Within HSE06 on r²SCAN geometries (VASP), C on Si's site at the intrinsic stacking fault on (111) in SiC [F-43m] (charge 0, relative to its site in the bulk) (remark: not checked against measurements) is found to have a site energy ΔE in a hexagonal (h) stacking environment, 0.3 Å from the centre of the planar defect towards the cation-terminated face of 0.015 eV, a site energy at 2.2 Å from the fault center toward the anion face (hexagonal stacking) of 0.043 eV and a segregation energy in a cubic-stacked layer 2.8 Å from the fault centre towards the cation face of -0.015 eV.
Within HSE06 on r²SCAN geometries (VASP), Si-site Zr at the (111) ESF in Si [Fd-3m, No. 227] (charge q = 0, vs. the same site in the bulk crystal) (remark: not checked against measurements; a lower structure may be missing) is found to have an E_seg (cubic stacking, 1.2 Å from the fault midplane) of -0.521 eV and an E_site at d = 2.0 Å from the fault center (hexagonal layer) of 0.044 eV.
Within r²SCAN (VASP), interstitial He at the extrinsic stacking fault on (111) in Ge [Fd-3m] (charge 0, relative to its lowest site in the bulk) (remark: not checked against measurements) is found to have a site energy ΔE for 4-fold Ge coordination, 0.4 Å from the central plane of the planar defect of 0.011 eV and a site energy ΔE for 6-fold Ge coordination, 3.3 Å from the central plane of the planar defect of -0.284 eV.
Within PBEsol on rescaled r²SCAN geometries (VASP), Fe on Ga's site at the extrinsic stacking fault on (111) in GaAs [F-43m] (charge 0, relative to its site in the bulk) (remark: not checked against measurements) is found to have a site energy E_site in cubic (ABC) stacking at a distance of 1.2 Å from the central plane of the fault in the anion-face direction of -0.010 eV, a site energy ΔE in a hexagonal (h) stacking environment, 2.0 Å from the centre of the planar defect towards the cation-terminated face of -0.025 eV and a site energy at 4.5 Å from the fault center toward the anion face (hexagonal stacking) of -0.032 eV.